DFT (PBEsol) predicts that VCoAs (Pnma) has a net magnetic moment of 0.0 μB per atom.

r2SCAN meta-GGA gives ScB3O6 (C2, #5) a Debye mean of the sound speeds of 2.98 km/s, a highest sound speed in any direction of 10.85 km/s, a lowest sound speed in any direction of 1.58 km/s, an acoustic impedance of a polycrystal of 16.9 MRayl and a least lattice thermal conductivity at 300 K by Cahill's model of 1.18 W/(m K).

r2SCAN meta-GGA gives LiNiBe4 (F-43m, #216) a bulk modulus of 114 GPa.

r2SCAN meta-GGA gives CdCN2 (R-3m, #166) a density of 4.79 g/cm³, an energy above competing phases of -13 meV/atom and a cohesive energy of 4.59 eV/atom.

r2SCAN0 predicts that β-MgMoO4 (C2/m, #12) (remark: without LO-TO splitting) has a highest zone-center phonon frequency of 1039 cm⁻¹.

TASK predicts that hemimorphite (Zn4Si2O7(OH)2·H2O) has a computed excess of the least direct gap over the band gap in TASK of 0.20 eV.

r2SCAN+rVV10 predicts that Li3SbO4 (P2/c, #13) has a lattice thermal conductivity along a at 300 K by the Boltzmann equation in r2SCAN of 4.53 W/(m K), a lattice thermal conductivity along b at 300 K by the Boltzmann equation in r2SCAN of 4.88 W/(m K), a lattice thermal conductivity along c at 300 K by the Boltzmann equation in r2SCAN of 6.07 W/(m K), a free path beyond which half of the heat is carried at 300 K by the Boltzmann equation in r2SCAN of 38.8 nm, a mean lattice thermal conductivity with one isotope of each element at 300 K by the Boltzmann equation in r2SCAN of 5.15 W/(m K) and a share of the heat-carrying phonons' scattering that is by four-phonon collisions at 300 K by the Boltzmann equation in r2SCAN of 8.1 %.

DD-RSH-CAM with spin-orbit coupling predicts that Sn(SO4)2 (C2/c, #15) has a computed band gap of 7.9 eV.

r2SCAN meta-GGA predicts that AcPtAl (Pnma) has a density of 10.26 g/cm³, an energy above competing phases of 85 meV/atom, a cohesive energy of 5.29 eV/atom and a states at Fermi level of 0.61 per eV per atom.

r2SCAN meta-GGA gives Pd5ZnP (P4/mmm) a density of 10.12 g/cm³, an energy above competing phases of -14 meV/atom, a cohesive energy of 4.12 eV/atom and a states at Fermi level of 0.30 per eV per atom.

DD-RSH-CAM with spin-orbit coupling predicts that Cs2Te3 (Cmc2_1, #36) has a computed band gap of 1.5 eV.

r2SCAN meta-GGA gives the (310) surface of La2Pd2Al (Immm) a work function of 3.1 eV.